SnSc2S2Te2 (I-4m2) | DFT-PBE | density 4.666 g/cm³ | mean distance to the nearest neighbour 2.707 Å | lattice constant a 5.917 Å | lattice constant c 10.73 Å | mean distance from the Sc site to its first shell of neighbours 2.823 Å